Simulation summary

transition-state theory with Eckart tunneling on PW6B95-D3(BJ)//ωB97X-D3(BJ) run on protolytic elimination of CH3OH from Ta(CH3O)4(OH) + H2O to form Ta(CH3O)3(OH)2 in the gas phase (remark: the same calculation in ωB97M-V missed its lab check on rates; overstated, as the saddle lies below the reactants) finished: base-10 logarithm of the limiting high-pressure rate constant k_∞ in cm³ molecule⁻¹ s⁻¹ at 100 °C = -13.4, base-10 logarithm of the limiting high-pressure rate constant k_∞ in cm³ molecule⁻¹ s⁻¹ at 200 °C = -13.5, base-10 logarithm of the limiting high-pressure rate constant k_∞ in cm³ molecule⁻¹ s⁻¹ at 300 °C = -13.5, base-10 logarithm of the limiting high-pressure rate constant k_∞ in cm³ molecule⁻¹ s⁻¹ at 400 °C = -13.5
transition-state theory with Eckart tunneling on PW6B95-D3(BJ)//ωB97X-D3(BJ) (ωB97X-V for some structures) run on abstraction Ru(CH2CHCHCH2)(PhEt)(g) + O(g) → Ru(cyclo[C(CHCH3)CHCHCHCHCH])(CH2CHCHCH2)(g) + OH(g), PhEt: ethylbenzene (remark: not checked against measurements; in ωB97M-V at 300 °C it's limited by collisions, so only an upper bound; overstated, as the saddle lies below the reactants; the pair may be trapped as a complex) finished: base-10 logarithm of the limiting high-pressure rate constant k_∞ in cm³ molecule⁻¹ s⁻¹ at 100 °C = -9.2, base-10 logarithm of the limiting high-pressure rate constant k_∞ in cm³ molecule⁻¹ s⁻¹ at 200 °C = -9.2, base-10 logarithm of the limiting high-pressure rate constant k_∞ in cm³ molecule⁻¹ s⁻¹ at 300 °C = -9.2, base-10 logarithm of the limiting high-pressure rate constant k_∞ in cm³ molecule⁻¹ s⁻¹ at 400 °C = -9.1
transition-state theory with Eckart tunneling on PBE0-D3(BJ)//ωB97X-D3(BJ) run on protolytic elimination of HCl from GeCl3I + HI to form GeCl2I2 in the gas phase (remark: the same calculation in ωB97M-V missed its lab check on rates) finished: base-10 logarithm of the limiting high-pressure rate constant k_∞ in cm³ molecule⁻¹ s⁻¹ at 100 °C = -29.7, base-10 logarithm of the limiting high-pressure rate constant k_∞ in cm³ molecule⁻¹ s⁻¹ at 200 °C = -26.2, base-10 logarithm of the limiting high-pressure rate constant k_∞ in cm³ molecule⁻¹ s⁻¹ at 300 °C = -23.9, base-10 logarithm of the limiting high-pressure rate constant k_∞ in cm³ molecule⁻¹ s⁻¹ at 400 °C = -22.3
transition-state theory with Eckart tunneling on PBE0-D3(BJ)//ωB97X-D3(BJ) run on gas-phase oxidative addition MoCp2 + GeH4 → MoH(GeH3)Cp2 (remark: the same calculation in ωB97M-V missed its lab check on rates; spin-contaminated; needs a change of spin, so may be far slower; another path, which needs no crossing of spins, may set the rate; may be far slower at low pressure) finished: log10 of the high-pressure-limit rate constant (cm³ molecule⁻¹ s⁻¹) for the singlet pathway at 100 °C = -16.8, log10 of the high-pressure-limit rate constant (cm³ molecule⁻¹ s⁻¹) for the singlet pathway at 200 °C = -15.9, log10 of the high-pressure-limit rate constant (cm³ molecule⁻¹ s⁻¹) for the singlet pathway at 300 °C = -15.3, log10 of the high-pressure-limit rate constant (cm³ molecule⁻¹ s⁻¹) for the singlet pathway at 400 °C = -14.8
transition-state theory with Eckart tunneling on PW6B95-D3(BJ)//ωB97X-D3(BJ) run on abstraction Zn(C2H5)2(g) + NH2(g) → Zn(CH3CH)(C2H5)(g) + NH3(g) finished: base-10 logarithm of the limiting high-pressure rate constant k_∞ in cm³ molecule⁻¹ s⁻¹ at 100 °C = -14.1, base-10 logarithm of the limiting high-pressure rate constant k_∞ in cm³ molecule⁻¹ s⁻¹ at 200 °C = -13.9, base-10 logarithm of the limiting high-pressure rate constant k_∞ in cm³ molecule⁻¹ s⁻¹ at 300 °C = -13.6, base-10 logarithm of the limiting high-pressure rate constant k_∞ in cm³ molecule⁻¹ s⁻¹ at 400 °C = -13.5
transition-state theory with Eckart tunneling on ωB97M-V//ωB97X-D3(BJ) run on protolytic elimination of HF from MoClF5 + HCl to form MoCl2F4 in the gas phase (remark: this method missed its lab check on rates) finished: base-10 logarithm of the limiting high-pressure rate constant k_∞ in cm³ molecule⁻¹ s⁻¹ at 100 °C = -26.3, base-10 logarithm of the limiting high-pressure rate constant k_∞ in cm³ molecule⁻¹ s⁻¹ at 200 °C = -23.6, base-10 logarithm of the limiting high-pressure rate constant k_∞ in cm³ molecule⁻¹ s⁻¹ at 300 °C = -21.7, base-10 logarithm of the limiting high-pressure rate constant k_∞ in cm³ molecule⁻¹ s⁻¹ at 400 °C = -20.4
transition-state theory with Eckart tunneling on r²SCAN-D4//ωB97X-D3(BJ) run on the gas-phase reaction Ru(dmpd)2 + Si(OH)(NH2)3 → Ru(OSi(NH2)3)(dmpd) + Hdmpd, second reactant: a molecular model of a silanol on nitride; surface modeled: silicon nitride; Hdmpd: 2,4-dimethyl-1,3-pentadiene, dmpd: 2,4-dimethylpentadienyl (remark: not checked against measurements) finished: base-10 logarithm of the limiting high-pressure rate constant k_∞ in cm³ molecule⁻¹ s⁻¹ at 100 °C = -21.3, base-10 logarithm of the limiting high-pressure rate constant k_∞ in cm³ molecule⁻¹ s⁻¹ at 200 °C = -20.2, base-10 logarithm of the limiting high-pressure rate constant k_∞ in cm³ molecule⁻¹ s⁻¹ at 300 °C = -19.5, base-10 logarithm of the limiting high-pressure rate constant k_∞ in cm³ molecule⁻¹ s⁻¹ at 400 °C = -19.0
transition-state theory with Eckart tunneling on ωB97M-V//ωB97X-D3(BJ) run on protolytic elimination of HCl from WCl5 + CH3CH2OH to form W(CH3CH2O)Cl4 in the gas phase (remark: this method missed its lab check on rates; overstated, as the saddle lies below the reactants; strong spin-orbit coupling is left out) finished: base-10 logarithm of the limiting high-pressure rate constant k_∞ in cm³ molecule⁻¹ s⁻¹ at 100 °C = -12.7, base-10 logarithm of the limiting high-pressure rate constant k_∞ in cm³ molecule⁻¹ s⁻¹ at 200 °C = -13.1, base-10 logarithm of the limiting high-pressure rate constant k_∞ in cm³ molecule⁻¹ s⁻¹ at 300 °C = -13.3, base-10 logarithm of the limiting high-pressure rate constant k_∞ in cm³ molecule⁻¹ s⁻¹ at 400 °C = -13.4
transition-state theory with Eckart tunneling on CCSD(T)//ωB97X-D3(BJ) run on the gas-phase silylation VCl4 + SiH4 → V(SiH3)Cl3 + HCl (remark: not checked against measurements; its basis overbinds saddles with such heavy atoms, so the barrier is probably too low) finished: base-10 logarithm of the limiting high-pressure rate constant k_∞ in cm³ molecule⁻¹ s⁻¹ at 100 °C = -35.1, base-10 logarithm of the limiting high-pressure rate constant k_∞ in cm³ molecule⁻¹ s⁻¹ at 200 °C = -30.2, base-10 logarithm of the limiting high-pressure rate constant k_∞ in cm³ molecule⁻¹ s⁻¹ at 300 °C = -27.0, base-10 logarithm of the limiting high-pressure rate constant k_∞ in cm³ molecule⁻¹ s⁻¹ at 400 °C = -24.7
transition-state theory with Eckart tunneling on r²SCAN-D4//ωB97X-D3(BJ) run on gas-phase abstraction Ta((CH3)3CN)(N(CH3)2)3 + CH3 → Ta(CH3C(CH2)(CH3)N)(N(CH3)2)3 + CH4 (remark: not checked against measurements) finished: base-10 logarithm of the limiting high-pressure rate constant k_∞ in cm³ molecule⁻¹ s⁻¹ at 100 °C = -17.6, base-10 logarithm of the limiting high-pressure rate constant k_∞ in cm³ molecule⁻¹ s⁻¹ at 200 °C = -16.8, base-10 logarithm of the limiting high-pressure rate constant k_∞ in cm³ molecule⁻¹ s⁻¹ at 300 °C = -16.1, base-10 logarithm of the limiting high-pressure rate constant k_∞ in cm³ molecule⁻¹ s⁻¹ at 400 °C = -15.6
transition-state theory with Eckart tunneling on PW6B95-D3(BJ)//ωB97X-D3(BJ) run on the gas-phase ligand exchange MoO2(acac)2 + Al(CH3)2Cl → MoO2(acac)Cl + Al(acac)(CH3)2, acac: acetylacetonate (remark: not checked against measurements; overstated, as the saddle lies below the reactants) finished: base-10 logarithm of the limiting high-pressure rate constant k_∞ in cm³ molecule⁻¹ s⁻¹ at 100 °C = -9.6, base-10 logarithm of the limiting high-pressure rate constant k_∞ in cm³ molecule⁻¹ s⁻¹ at 200 °C = -9.6, base-10 logarithm of the limiting high-pressure rate constant k_∞ in cm³ molecule⁻¹ s⁻¹ at 300 °C = -9.9, base-10 logarithm of the limiting high-pressure rate constant k_∞ in cm³ molecule⁻¹ s⁻¹ at 400 °C = -10.7
transition-state theory with Eckart tunneling on PW6B95-D3(BJ)//ωB97X-D3(BJ) run on protolytic elimination of C2H6 from Ga(C2H5)I2 + HI to form GaI3 in the gas phase (remark: the same calculation in ωB97M-V missed its lab check on rates) finished: base-10 logarithm of the limiting high-pressure rate constant k_∞ in cm³ molecule⁻¹ s⁻¹ at 100 °C = -20.2, base-10 logarithm of the limiting high-pressure rate constant k_∞ in cm³ molecule⁻¹ s⁻¹ at 200 °C = -18.9, base-10 logarithm of the limiting high-pressure rate constant k_∞ in cm³ molecule⁻¹ s⁻¹ at 300 °C = -18.0, base-10 logarithm of the limiting high-pressure rate constant k_∞ in cm³ molecule⁻¹ s⁻¹ at 400 °C = -17.4
transition-state theory with Eckart tunneling on PW6B95-D3(BJ)//ωB97X-D3(BJ) run on gas-phase ligand-exchange reaction SiH(OCH3)3 + BH3 → SiH2(OCH3)2 + BH2OCH3 (remark: not checked against measurements; overstated, as the saddle lies below the reactants) finished: base-10 logarithm of the limiting high-pressure rate constant k_∞ in cm³ molecule⁻¹ s⁻¹ at 100 °C = -13.2, base-10 logarithm of the limiting high-pressure rate constant k_∞ in cm³ molecule⁻¹ s⁻¹ at 200 °C = -13.5, base-10 logarithm of the limiting high-pressure rate constant k_∞ in cm³ molecule⁻¹ s⁻¹ at 300 °C = -13.6, base-10 logarithm of the limiting high-pressure rate constant k_∞ in cm³ molecule⁻¹ s⁻¹ at 400 °C = -13.6
transition-state theory with Eckart tunneling on PW6B95-D3(BJ)//ωB97X-D3(BJ) run on reaction of TaBr5 with Si2Cl6 to form Ta(SiCl3)Br4 and SiBrCl3 in the gas phase (remark: not checked against measurements) finished: base-10 logarithm of the limiting high-pressure rate constant k_∞ in cm³ molecule⁻¹ s⁻¹ at 100 °C = -38.3, base-10 logarithm of the limiting high-pressure rate constant k_∞ in cm³ molecule⁻¹ s⁻¹ at 200 °C = -33.6, base-10 logarithm of the limiting high-pressure rate constant k_∞ in cm³ molecule⁻¹ s⁻¹ at 300 °C = -30.5, base-10 logarithm of the limiting high-pressure rate constant k_∞ in cm³ molecule⁻¹ s⁻¹ at 400 °C = -28.4
transition-state theory with Eckart tunneling on r²SCAN-D4//ωB97X-D3(BJ) run on the gas-phase ligand exchange Rh(hfac)(CO)2 + SiH2I2 → RhI(CO)2 + SiH2IOC(CF3)(CHC(CF3)(O)), hfac: hexafluoroacetylacetonate (remark: not checked against measurements) finished: base-10 logarithm of the limiting high-pressure rate constant k_∞ in cm³ molecule⁻¹ s⁻¹ at 100 °C = -27.1, base-10 logarithm of the limiting high-pressure rate constant k_∞ in cm³ molecule⁻¹ s⁻¹ at 200 °C = -24.8, base-10 logarithm of the limiting high-pressure rate constant k_∞ in cm³ molecule⁻¹ s⁻¹ at 300 °C = -23.3, base-10 logarithm of the limiting high-pressure rate constant k_∞ in cm³ molecule⁻¹ s⁻¹ at 400 °C = -22.2
transition-state theory with Eckart tunneling on r²SCAN-D4//ωB97X-D3(BJ) run on gas-phase protonolysis WO2Cl2 + HN(CH3)2 → WO2(N(CH3)2)Cl + HCl (remark: the same calculation in ωB97M-V missed its lab check on rates) finished: base-10 logarithm of the limiting high-pressure rate constant k_∞ in cm³ molecule⁻¹ s⁻¹ at 100 °C = -18.5, base-10 logarithm of the limiting high-pressure rate constant k_∞ in cm³ molecule⁻¹ s⁻¹ at 200 °C = -17.7, base-10 logarithm of the limiting high-pressure rate constant k_∞ in cm³ molecule⁻¹ s⁻¹ at 300 °C = -17.1, base-10 logarithm of the limiting high-pressure rate constant k_∞ in cm³ molecule⁻¹ s⁻¹ at 400 °C = -16.7
transition-state theory with Eckart tunneling on PBE0-D3(BJ)//ωB97X-D3(BJ) run on gas-phase protolysis Ir(EtCp)(CO)2 + HI → IrI(CO)2 + EtCpH, EtCpH: 1-ethylcyclopentadiene (remark: the same calculation in ωB97M-V missed its lab check on rates) finished: base-10 logarithm of the limiting high-pressure rate constant k_∞ in cm³ molecule⁻¹ s⁻¹ at 100 °C = -25.1, base-10 logarithm of the limiting high-pressure rate constant k_∞ in cm³ molecule⁻¹ s⁻¹ at 200 °C = -22.8, base-10 logarithm of the limiting high-pressure rate constant k_∞ in cm³ molecule⁻¹ s⁻¹ at 300 °C = -21.2, base-10 logarithm of the limiting high-pressure rate constant k_∞ in cm³ molecule⁻¹ s⁻¹ at 400 °C = -20.1
transition-state theory with Eckart tunneling on PW6B95-D3(BJ)//ωB97X-D3(BJ) run on gas-phase ligand-exchange reaction BBr(CH2CH3)2 + Zn(C2H5)2 → B(CH2CH3)3 + Zn(C2H5)Br (remark: not checked against measurements; overstated, as the saddle lies below the reactants) finished: base-10 logarithm of the limiting high-pressure rate constant k_∞ in cm³ molecule⁻¹ s⁻¹ at 100 °C = -16.4, base-10 logarithm of the limiting high-pressure rate constant k_∞ in cm³ molecule⁻¹ s⁻¹ at 200 °C = -16.4, base-10 logarithm of the limiting high-pressure rate constant k_∞ in cm³ molecule⁻¹ s⁻¹ at 300 °C = -16.3, base-10 logarithm of the limiting high-pressure rate constant k_∞ in cm³ molecule⁻¹ s⁻¹ at 400 °C = -16.3
transition-state theory with Eckart tunneling on PBE0-D3(BJ)//ωB97X-D3(BJ) run on gas-phase abstraction Sb(N(CH3)2)3 + O → Sb(CH3NCH2)(N(CH3)2)2 + OH (remark: in ωB97M-V at 300 °C it's limited by collisions, so only an upper bound; overstated, as the saddle lies below the reactants; the pair may be trapped as a complex) finished: base-10 logarithm of the limiting high-pressure rate constant k_∞ in cm³ molecule⁻¹ s⁻¹ at 100 °C = -9.2, base-10 logarithm of the limiting high-pressure rate constant k_∞ in cm³ molecule⁻¹ s⁻¹ at 200 °C = -9.2, base-10 logarithm of the limiting high-pressure rate constant k_∞ in cm³ molecule⁻¹ s⁻¹ at 300 °C = -9.2, base-10 logarithm of the limiting high-pressure rate constant k_∞ in cm³ molecule⁻¹ s⁻¹ at 400 °C = -9.1
transition-state theory with Eckart tunneling on PW6B95-D3(BJ)//ωB97X-D3(BJ) run on protolytic elimination of HCl from ReCl5 + H2O2 to form Re(OOH)Cl4 in the gas phase (remark: the same calculation in ωB97M-V missed its lab check on rates; strong spin-orbit coupling is left out) finished: base-10 logarithm of the limiting high-pressure rate constant k_∞ in cm³ molecule⁻¹ s⁻¹ at 100 °C = -16.9, base-10 logarithm of the limiting high-pressure rate constant k_∞ in cm³ molecule⁻¹ s⁻¹ at 200 °C = -16.4, base-10 logarithm of the limiting high-pressure rate constant k_∞ in cm³ molecule⁻¹ s⁻¹ at 300 °C = -15.9, base-10 logarithm of the limiting high-pressure rate constant k_∞ in cm³ molecule⁻¹ s⁻¹ at 400 °C = -15.6
transition-state theory with Eckart tunneling on CCSD(T)//ωB97X-D3(BJ) run on protolytic elimination of HF from AlF2I + HI to form AlFI2 in the gas phase (remark: the same calculation in ωB97M-V missed its lab check on rates; its basis overbinds saddles with such heavy atoms, so the barrier is probably too low) finished: base-10 logarithm of the limiting high-pressure rate constant k_∞ in cm³ molecule⁻¹ s⁻¹ at 100 °C = -14.9, base-10 logarithm of the limiting high-pressure rate constant k_∞ in cm³ molecule⁻¹ s⁻¹ at 200 °C = -14.3, base-10 logarithm of the limiting high-pressure rate constant k_∞ in cm³ molecule⁻¹ s⁻¹ at 300 °C = -14.0, base-10 logarithm of the limiting high-pressure rate constant k_∞ in cm³ molecule⁻¹ s⁻¹ at 400 °C = -13.8
transition-state theory with Eckart tunneling on ωB97M-V//ωB97X-D3(BJ) run on gas-phase protolysis Ru(MeCp)2 + CH3OH → Ru(CH3O)(MeCp) + MeCpH, MeCpH: 1-methylcyclopentadiene (remark: this method missed its lab check on rates) finished: base-10 logarithm of the limiting high-pressure rate constant k_∞ in cm³ molecule⁻¹ s⁻¹ at 100 °C = -43.2, base-10 logarithm of the limiting high-pressure rate constant k_∞ in cm³ molecule⁻¹ s⁻¹ at 200 °C = -36.5, base-10 logarithm of the limiting high-pressure rate constant k_∞ in cm³ molecule⁻¹ s⁻¹ at 300 °C = -32.5, base-10 logarithm of the limiting high-pressure rate constant k_∞ in cm³ molecule⁻¹ s⁻¹ at 400 °C = -29.7
transition-state theory with Eckart tunneling on PBE0-D3(BJ)//ωB97X-D3(BJ) run on gas-phase ligand-exchange reaction TaF5 + BBr3 → TaBrF4 + BBr2F (remark: not checked against measurements; part of the path wasn't followed, so the barrier may be higher; overstated, as the saddle lies below the reactants) finished: base-10 logarithm of the limiting high-pressure rate constant k_∞ in cm³ molecule⁻¹ s⁻¹ at 100 °C = -14.7, base-10 logarithm of the limiting high-pressure rate constant k_∞ in cm³ molecule⁻¹ s⁻¹ at 200 °C = -14.8, base-10 logarithm of the limiting high-pressure rate constant k_∞ in cm³ molecule⁻¹ s⁻¹ at 300 °C = -14.8, base-10 logarithm of the limiting high-pressure rate constant k_∞ in cm³ molecule⁻¹ s⁻¹ at 400 °C = -14.7
transition-state theory with Eckart tunneling on ωB97M-V//ωB97X-D3(BJ) run on gas-phase ligand exchange Rh(acac)(cod) + Al(CH3)2Cl → Rh(cod)Cl + Al(acac)(CH3)2, acac: acetylacetonate, cod: 1,5-cyclooctadiene (remark: not checked against measurements; overstated, as the saddle lies below the reactants) finished: base-10 logarithm of the limiting high-pressure rate constant k_∞ in cm³ molecule⁻¹ s⁻¹ at 100 °C = -11.6, base-10 logarithm of the limiting high-pressure rate constant k_∞ in cm³ molecule⁻¹ s⁻¹ at 200 °C = -12.6, base-10 logarithm of the limiting high-pressure rate constant k_∞ in cm³ molecule⁻¹ s⁻¹ at 300 °C = -13.2, base-10 logarithm of the limiting high-pressure rate constant k_∞ in cm³ molecule⁻¹ s⁻¹ at 400 °C = -13.7